When HfTa15O35 in No. 38 (wavelength: 633, thickness: 10) is calculated with r2SCAN, the ΔR between polarizations at 633 nm is 32 points, the spectrally averaged (400–700 nm) volume-normalised absorption of a small nanosphere in water is 9.1 μm² per μm³, the spectrally averaged (700–1350 nm) volume-normalised absorption of a small nanosphere in water is 30.2 μm² per μm³ and the mean interband contribution to Im ε between 800 and 2500 nm is 1.2.
We ran r2SCAN+rVV10 on Sc2HfSe4 in No. 13 (wavelength: 633, thickness: 200) and found that its ΔR between polarizations at 633 nm is 2 points.